First-principles data

We ran HSE06 ΔSCF on r²SCAN+rVV10 geometries on an N atom (bonded to 2 C and W, and to Hf of the surface; one of 2 alike) of intact adsorbed W(NtBu)2(NMe2)2 on HfO$_{2}$($\bar{1}$11) (monoclinic, hydroxylated, 2.3 terminal OH nm⁻² + 2.3 bridging OH nm⁻²) (surface coverage 0.57 nm⁻²) (remark: its lab check passed, but had no case like this; at best metastable, as a reacted form is lower) and found that its N 1s BE (vs. E$_{vac}$ of the adsorbate-free surface, one-point calibration to experiment) is 403.11 eV. When a surface N atom (bonded to 3 Si, and to Ti of the adsorbate; 0.1 Å below the adsorbate-free surface's top heavy atom) beside intact adsorbed Ti(NMe2)4 on bare β-Si3N4(0001) (coverage 0.67 per nm²) is calculated with r²SCAN ΔSCF on r²SCAN+rVV10 geometries (remark: its lab check passed, but had no case like this; the surface is metastable, as it has a lower form; at best metastable, as a reacted form is lower), the N 1s BE (vs. E$_{vac}$ of the adsorbate-free surface, one-point calibration to experiment) is 403.26 eV, the N 1s binding energy shift relative to the substrate peak is 0.62 eV, the N 1s CLS in the initial-state approximation, relative to the substrate peak is 0.95 eV and the ΔBE_final(N 1s) vs. substrate peak is -0.33 eV. When an N atom (in C2H6N; bonded to 2 C, and to Ge of the surface) of the adsorbed product of the step Zr(NMe2)4 → Zr(NMe2)3* + NMe2* on p(2×2) asymmetric-dimer reconstruction of clean Ge(100) (surface coverage 0.78 nm⁻²) is calculated with PBEsol ΔSCF on r²SCAN+rVV10 geometries (remark: its lab check passed, but had no case like this; the product may have lower forms), the N 1s BE (vs. E$_{vac}$ of the adsorbate-free surface, one-point calibration to experiment) is 402.72 eV.